DFT results

Q: What does a collision-limit estimate on CCSD(T)//PBE0-D3(BJ) give for the gas-phase reaction Y(OtBu)3 → Y(OtBu)2 + OtBu (remark: not checked against measurements)?
A: The log₁₀ of the upper-bound high-pressure-limit rate coefficient in s⁻¹ at 200 °C is -33.7, the log₁₀ of the upper-bound high-pressure-limit rate coefficient in s⁻¹ at 300 °C is -24.5 and the log₁₀ of the upper-bound high-pressure-limit rate coefficient in s⁻¹ at 400 °C is -18.0.

Q: What does a collision-limit estimate on ωB97M-V//PBE0-D3(BJ) give for the gas-phase reaction TeMeBr → TeMe + Br (remark: not checked against measurements; spin-orbit coupling is treated only roughly)?
A: The log₁₀ of the upper-bound high-pressure-limit rate coefficient in s⁻¹ at 200 °C is -6.5, the log₁₀ of the upper-bound high-pressure-limit rate coefficient in s⁻¹ at 300 °C is -2.7 and the log₁₀ of the upper-bound high-pressure-limit rate coefficient in s⁻¹ at 400 °C is 0.0.

Q: What does a collision-limit estimate on r2SCAN-D4//PBE0-D3(BJ) give for the gas-phase reaction Sn(SH)4 → Sn(SH)3 + SH (remark: not checked against measurements)?
A: The log₁₀ of the upper-bound high-pressure-limit rate coefficient in s⁻¹ at 200 °C is -11.4, the log₁₀ of the upper-bound high-pressure-limit rate coefficient in s⁻¹ at 300 °C is -6.3 and the log₁₀ of the upper-bound high-pressure-limit rate coefficient in s⁻¹ at 400 °C is -2.7.

Q: What does a collision-limit estimate on ωB97M(2)//PBE0-D3(BJ) give for the gas-phase reaction Zr(SiH3)4 → Zr(SiH3)3 + SiH3 (remark: not checked against measurements)?
A: The log₁₀ of the upper-bound high-pressure-limit rate coefficient in s⁻¹ at 200 °C is -7.1, the log₁₀ of the upper-bound high-pressure-limit rate coefficient in s⁻¹ at 300 °C is -2.7 and the log₁₀ of the upper-bound high-pressure-limit rate coefficient in s⁻¹ at 400 °C is 0.3.

Q: What does a collision-limit estimate on r2SCAN-D4//PBE0-D3(BJ) give for the gas-phase reaction Nb(vinyl)F4 → NbF4 + vinyl (remark: not checked against measurements)?
A: The log₁₀ of the upper-bound high-pressure-limit rate coefficient in s⁻¹ at 200 °C is -9.9, the log₁₀ of the upper-bound high-pressure-limit rate coefficient in s⁻¹ at 300 °C is -4.9 and the log₁₀ of the upper-bound high-pressure-limit rate coefficient in s⁻¹ at 400 °C is -1.3.

Q: What does a collision-limit estimate on ωB97M-V//PBE0-D3(BJ) give for the gas-phase reaction IrBr → Ir + Br (remark: not checked against measurements; spin-orbit coupling is treated only roughly)?
A: The log₁₀ of the upper-bound high-pressure-limit rate coefficient in s⁻¹ at 200 °C is -16.7, the log₁₀ of the upper-bound high-pressure-limit rate coefficient in s⁻¹ at 300 °C is -11.2 and the log₁₀ of the upper-bound high-pressure-limit rate coefficient in s⁻¹ at 400 °C is -7.3.

Q: What does a collision-limit estimate on PBE0-D3(BJ) give for the gas-phase reaction GeH3(NH2) → GeH2(NH2) + H (remark: not checked against measurements)?
A: The log₁₀ of the upper-bound high-pressure-limit rate coefficient in s⁻¹ at 200 °C is -19.2, the log₁₀ of the upper-bound high-pressure-limit rate coefficient in s⁻¹ at 300 °C is -12.9 and the log₁₀ of the upper-bound high-pressure-limit rate coefficient in s⁻¹ at 400 °C is -8.5.

Task: estimate the a collision-limit estimate on CCSD(T)//PBE0-D3(BJ) result for the gas-phase reaction SiH3(CF3) → SiH3 + CF3 (remark: not checked against measurements).
Answer: log₁₀ of the upper-bound high-pressure-limit rate coefficient in s⁻¹ at 200 °C -20.4, log₁₀ of the upper-bound high-pressure-limit rate coefficient in s⁻¹ at 300 °C -13.6 and log₁₀ of the upper-bound high-pressure-limit rate coefficient in s⁻¹ at 400 °C -8.9

Q: What does a collision-limit estimate on r2SCAN-D4//PBE0-D3(BJ) give for the gas-phase reaction In(mmp)3 → In(mmp)2 + mmp (mmp: 1-methoxy-2-methyl-2-propoxo) (remark: not checked against measurements)?
A: The log₁₀ of the upper-bound high-pressure-limit rate coefficient in s⁻¹ at 200 °C is -14.5, the log₁₀ of the upper-bound high-pressure-limit rate coefficient in s⁻¹ at 300 °C is -8.1 and the log₁₀ of the upper-bound high-pressure-limit rate coefficient in s⁻¹ at 400 °C is -3.7.

Task: estimate the a collision-limit estimate on r2SCAN-D4//PBE0-D3(BJ) result for the gas-phase reaction PCl4 → PCl3 + Cl (remark: not checked against measurements).
Answer: log₁₀ of the upper-bound high-pressure-limit rate coefficient in s⁻¹ at 200 °C 2.6, log₁₀ of the upper-bound high-pressure-limit rate coefficient in s⁻¹ at 300 °C 4.9 and log₁₀ of the upper-bound high-pressure-limit rate coefficient in s⁻¹ at 400 °C 6.5

Task: estimate the a collision-limit estimate on CCSD(T)//PBE0-D3(BJ) result for the gas-phase reaction SnCl4(SMe2) → SnCl4 + Me2S (remark: not checked against measurements; at the collision or kT/h limit).
Answer: log₁₀ of the upper-bound high-pressure-limit rate coefficient in s⁻¹ at 200 °C 13.0 and log₁₀ of the upper-bound high-pressure-limit rate coefficient in s⁻¹ at 300 °C 13.1

Q: What does a collision-limit estimate on r2SCAN-D4//PBE0-D3(BJ) give for the gas-phase reaction TaF4Br → TaF3Br + F (remark: not checked against measurements)?
A: The log₁₀ of the upper-bound high-pressure-limit rate coefficient in s⁻¹ at 200 °C is -45.6, the log₁₀ of the upper-bound high-pressure-limit rate coefficient in s⁻¹ at 300 °C is -34.5 and the log₁₀ of the upper-bound high-pressure-limit rate coefficient in s⁻¹ at 400 °C is -26.7.

Task: estimate the a collision-limit estimate on r2SCAN-D4//PBE0-D3(BJ) result for the gas-phase reaction In(Me-amd)3 → In(Me-amd)2 + Me-amd (Me-amd: N,N'-dimethylacetamidinato) (remark: not checked against measurements).
Answer: log₁₀ of the upper-bound high-pressure-limit rate coefficient in s⁻¹ at 200 °C -12.8, log₁₀ of the upper-bound high-pressure-limit rate coefficient in s⁻¹ at 300 °C -7.0 and log₁₀ of the upper-bound high-pressure-limit rate coefficient in s⁻¹ at 400 °C -2.9

Q: What does a collision-limit estimate on ωB97M-V//PBE0-D3(BJ) give for the gas-phase reaction [Zn(NiPr2)2]2 → 2 Zn(NiPr2)2 (remark: not checked against measurements)?
A: The log₁₀ of the upper-bound high-pressure-limit rate coefficient in s⁻¹ at 200 °C is 11.9.

Q: What does a collision-limit estimate on PBE0-D3(BJ) give for the gas-phase reaction Fe(C6H6)(C4H6) → Fe(C4H6) + C6H6 (C4H6: butadiene) (remark: not checked against measurements)?
A: The log₁₀ of the upper-bound high-pressure-limit rate coefficient in s⁻¹ at 200 °C is 4.7, the log₁₀ of the upper-bound high-pressure-limit rate coefficient in s⁻¹ at 300 °C is 7.5 and the log₁₀ of the upper-bound high-pressure-limit rate coefficient in s⁻¹ at 400 °C is 9.4.

Q: What does a collision-limit estimate on r2SCAN-D4//PBE0-D3(BJ) give for the gas-phase reaction BiH2(SiH3) → BiH2 + SiH3 (remark: not checked against measurements)?
A: The log₁₀ of the upper-bound high-pressure-limit rate coefficient in s⁻¹ at 200 °C is -5.1, the log₁₀ of the upper-bound high-pressure-limit rate coefficient in s⁻¹ at 300 °C is -1.2 and the log₁₀ of the upper-bound high-pressure-limit rate coefficient in s⁻¹ at 400 °C is 1.5.

Task: estimate the a collision-limit estimate on PBE0-D3(BJ) result for the gas-phase reaction HfF3(OH) → HfF2(OH) + F (remark: not checked against measurements).
Answer: log₁₀ of the upper-bound high-pressure-limit rate coefficient in s⁻¹ at 200 °C -54.2, log₁₀ of the upper-bound high-pressure-limit rate coefficient in s⁻¹ at 300 °C -41.8 and log₁₀ of the upper-bound high-pressure-limit rate coefficient in s⁻¹ at 400 °C -33.1

Task: estimate the a collision-limit estimate on PBE0-D3(BJ) result for the gas-phase reaction TaF4I → TaF3I + F (remark: not checked against measurements).
Answer: log₁₀ of the upper-bound high-pressure-limit rate coefficient in s⁻¹ at 200 °C -43.0, log₁₀ of the upper-bound high-pressure-limit rate coefficient in s⁻¹ at 300 °C -32.3 and log₁₀ of the upper-bound high-pressure-limit rate coefficient in s⁻¹ at 400 °C -24.9

Q: What does a collision-limit estimate on CCSD(T)//PBE0-D3(BJ) give for the gas-phase reaction WO2(OtBu)2 → WO2(OtBu) + OtBu (remark: not checked against measurements)?
A: The log₁₀ of the upper-bound high-pressure-limit rate coefficient in s⁻¹ at 200 °C is -30.5, the log₁₀ of the upper-bound high-pressure-limit rate coefficient in s⁻¹ at 300 °C is -21.5 and the log₁₀ of the upper-bound high-pressure-limit rate coefficient in s⁻¹ at 400 °C is -15.2.

Task: estimate the a collision-limit estimate on ωB97M(2)//PBE0-D3(BJ) result for the gas-phase reaction Bi(SiMe3)Cl2 → BiCl2 + SiMe3 (remark: not checked against measurements).
Answer: log₁₀ of the upper-bound high-pressure-limit rate coefficient in s⁻¹ at 200 °C -6.5, log₁₀ of the upper-bound high-pressure-limit rate coefficient in s⁻¹ at 300 °C -2.1 and log₁₀ of the upper-bound high-pressure-limit rate coefficient in s⁻¹ at 400 °C 1.1

Q: What does a collision-limit estimate on ωB97M(2)//PBE0-D3(BJ) give for the gas-phase reaction InH(NMe2)2 → InH(NMe2) + NMe2 (remark: not checked against measurements)?
A: The log₁₀ of the upper-bound high-pressure-limit rate coefficient in s⁻¹ at 200 °C is -8.1, the log₁₀ of the upper-bound high-pressure-limit rate coefficient in s⁻¹ at 300 °C is -3.2 and the log₁₀ of the upper-bound high-pressure-limit rate coefficient in s⁻¹ at 400 °C is 0.2.

Q: What does a collision-limit estimate on PBE0-D3(BJ) give for the gas-phase reaction Hf(NEtMe)(OMe)3 → Hf(NEtMe)(OMe)2 + OMe (remark: not checked against measurements)?
A: The log₁₀ of the upper-bound high-pressure-limit rate coefficient in s⁻¹ at 200 °C is -32.4, the log₁₀ of the upper-bound high-pressure-limit rate coefficient in s⁻¹ at 300 °C is -23.4 and the log₁₀ of the upper-bound high-pressure-limit rate coefficient in s⁻¹ at 400 °C is -17.1.

Q: What does a collision-limit estimate on PBE0-D3(BJ) give for the gas-phase reaction SnCl(NH2)3 → SnCl(NH2)2 + NH2 (remark: not checked against measurements)?
A: The log₁₀ of the upper-bound high-pressure-limit rate coefficient in s⁻¹ at 200 °C is -13.0, the log₁₀ of the upper-bound high-pressure-limit rate coefficient in s⁻¹ at 300 °C is -7.5 and the log₁₀ of the upper-bound high-pressure-limit rate coefficient in s⁻¹ at 400 °C is -3.6.

Q: What does a collision-limit estimate on PBE0-D3(BJ) give for the gas-phase reaction Mn(C5Me5)2 → Mn(C5Me5) + C5Me5 (remark: not checked against measurements; the functionals disagree widely)?
A: The log₁₀ of the upper-bound high-pressure-limit rate coefficient in s⁻¹ at 200 °C is -6.7, the log₁₀ of the upper-bound high-pressure-limit rate coefficient in s⁻¹ at 300 °C is -1.6 and the log₁₀ of the upper-bound high-pressure-limit rate coefficient in s⁻¹ at 400 °C is 1.9.

Task: estimate the a collision-limit estimate on CCSD(T)//PBE0-D3(BJ) result for the gas-phase reaction TiF4(PMe3) → TiF4 + PMe3 (remark: not checked against measurements).
Answer: log₁₀ of the upper-bound high-pressure-limit rate coefficient in s⁻¹ at 200 °C 10.3, log₁₀ of the upper-bound high-pressure-limit rate coefficient in s⁻¹ at 300 °C 11.6 and log₁₀ of the upper-bound high-pressure-limit rate coefficient in s⁻¹ at 400 °C 12.5

Q: What does a collision-limit estimate on ωB97M-V//PBE0-D3(BJ) give for the gas-phase reaction SiCl2(NMe3) → SiCl2 + NMe3 (remark: not checked against measurements)?
A: The log₁₀ of the upper-bound high-pressure-limit rate coefficient in s⁻¹ at 200 °C is 6.1, the log₁₀ of the upper-bound high-pressure-limit rate coefficient in s⁻¹ at 300 °C is 8.2 and the log₁₀ of the upper-bound high-pressure-limit rate coefficient in s⁻¹ at 400 °C is 9.7.

Task: estimate the a collision-limit estimate on PBE0-D3(BJ) result for the gas-phase reaction AlF2Cl → AlF2 + Cl (remark: not checked against measurements).
Answer: log₁₀ of the upper-bound high-pressure-limit rate coefficient in s⁻¹ at 200 °C -35.3, log₁₀ of the upper-bound high-pressure-limit rate coefficient in s⁻¹ at 300 °C -26.2 and log₁₀ of the upper-bound high-pressure-limit rate coefficient in s⁻¹ at 400 °C -19.9

Task: estimate the a collision-limit estimate on r2SCAN-D4//PBE0-D3(BJ) result for the gas-phase reaction SnH3(NH2) → SnH3 + NH2 (remark: not checked against measurements).
Answer: log₁₀ of the upper-bound high-pressure-limit rate coefficient in s⁻¹ at 200 °C -14.2, log₁₀ of the upper-bound high-pressure-limit rate coefficient in s⁻¹ at 300 °C -8.7 and log₁₀ of the upper-bound high-pressure-limit rate coefficient in s⁻¹ at 400 °C -4.9

Q: What does a collision-limit estimate on ωB97M-V//PBE0-D3(BJ) give for the gas-phase reaction [CaEt2]2 → 2 CaEt2 (remark: not checked against measurements)?
A: The log₁₀ of the upper-bound high-pressure-limit rate coefficient in s⁻¹ at 200 °C is -6.5, the log₁₀ of the upper-bound high-pressure-limit rate coefficient in s⁻¹ at 300 °C is -1.9 and the log₁₀ of the upper-bound high-pressure-limit rate coefficient in s⁻¹ at 400 °C is 1.3.

Task: estimate the a collision-limit estimate on r2SCAN-D4//PBE0-D3(BJ) result for the gas-phase reaction TaCl3(NH2)2 → TaCl3(NH2) + NH2 (remark: not checked against measurements).
Answer: log₁₀ of the upper-bound high-pressure-limit rate coefficient in s⁻¹ at 200 °C -19.2, log₁₀ of the upper-bound high-pressure-limit rate coefficient in s⁻¹ at 300 °C -12.5 and log₁₀ of the upper-bound high-pressure-limit rate coefficient in s⁻¹ at 400 °C -7.9

Q: What does a collision-limit estimate on r2SCAN-D4//PBE0-D3(BJ) give for the gas-phase reaction Co(CO)2(NO)(PEt3) → Co(CO)(NO)(PEt3) + CO (remark: not checked against measurements; the functionals disagree widely; the program warned about an electronic state)?
A: The log₁₀ of the upper-bound high-pressure-limit rate coefficient in s⁻¹ at 200 °C is -4.9, the log₁₀ of the upper-bound high-pressure-limit rate coefficient in s⁻¹ at 300 °C is -0.8 and the log₁₀ of the upper-bound high-pressure-limit rate coefficient in s⁻¹ at 400 °C is 2.1.

Task: estimate the a collision-limit estimate on r2SCAN-D4//PBE0-D3(BJ) result for the gas-phase reaction [In(OH)3]2 → 2 In(OH)3 (remark: not checked against measurements).
Answer: log₁₀ of the upper-bound high-pressure-limit rate coefficient in s⁻¹ at 200 °C -4.7, log₁₀ of the upper-bound high-pressure-limit rate coefficient in s⁻¹ at 300 °C -0.7 and log₁₀ of the upper-bound high-pressure-limit rate coefficient in s⁻¹ at 400 °C 2.0